{"compound": "A-type lanthanum oxide", "system": "interstitial Mn (Mn_i)", "method": "r2SCAN", "remark": "a lower state may be missing", "number of singly occupied orbitals in the +5 charge state": 4, "number of singly occupied orbitals in the +4 charge state": 3, "number of singly occupied orbitals in the +3 charge state": 4, "number of singly occupied orbitals in the +2 charge state": 5, "number of singly occupied orbitals in the +1 charge state": 4, "number of singly occupied orbitals in the -1 charge state": 2}
{"compound": "zinc-blende cadmium telluride", "system": "interstitial Al (Al_i)", "method": "r²SCAN+rVV10", "remark": "the spin is unsure; a lower state may be missing", "number of singly occupied orbitals in the +3 charge state": 0.0}
{"compound": "Dy2O3 (dysprosium oxide)", "space_group": "Ia-3", "system": "interstitial Au (Au_i)", "method": "r2SCAN", "remark": "the spin is unsure; a lower state may be missing; 4f moments left out", "number of singly occupied orbitals in the +4 charge state": 1, "number of singly occupied orbitals in the +3 charge state": 0.0, "number of singly occupied orbitals in the +1 charge state": 0.0, "number of singly occupied orbitals in the -1 charge state": 0.0, "Au site-projected magnetic moment inside the PAW augmentation sphere, defect charge +4 [μB]": 0.25}
{"compound": "ordered Mg0.5Zn0.5Se", "space_group": "P-4m2", "system": "Nb atom occupying a Zn lattice site (NbZn), ordered phase of the alloy", "method": "r²SCAN+rVV10", "remark": "the spin is unsure", "number of singly occupied orbitals in the +3 charge state": 0.0, "number of singly occupied orbitals in the +2 charge state": 1, "number of singly occupied orbitals in the +1 charge state": 2, "number of singly occupied orbitals in the 0 charge state": 3, "Nb site-projected magnetic moment inside the PAW augmentation sphere, defect charge +2 [μB]": 0.74, "Nb site-projected magnetic moment inside the PAW augmentation sphere, defect charge +1 [μB]": 1.46}
{"compound": "ordered AlSb0.75As0.25", "space_group": "P-43m", "system": "Cu atom occupying an Al lattice site (CuAl), ordered phase of the alloy", "method": "r²SCAN+rVV10", "remark": "the spin is unsure", "number of singly occupied orbitals in the -1 charge state": 1, "number of singly occupied orbitals in the -2 charge state": 0.0}
{"compound": "ordered Ga0.75Al0.25P", "space_group": "P-43m", "system": "Ir atom occupying an Al lattice site (IrAl), ordered phase of the alloy", "method": "r2SCAN", "remark": "the spin is unsure; a lower state may be missing", "number of singly occupied orbitals in the +1 charge state": 1, "Ir site-projected magnetic moment inside the PAW augmentation sphere, defect charge +1 [μB]": 0.34}
{"compound": "Si2ON2", "space_group": "Cmc21", "system": "B on O's site", "method": "r2SCAN", "remark": "the spin is unsure", "number of singly occupied orbitals in the -3 charge state": 0.0}
{"compound": "Si2CN4 (silicon carbodiimide nitride)", "space_group": "Aea2", "system": "interstitial Cl (Cl_i)", "method": "r2SCAN", "remark": "the spin is unsure; a lower state may be missing", "number of singly occupied orbitals in the -3 charge state": 0.0}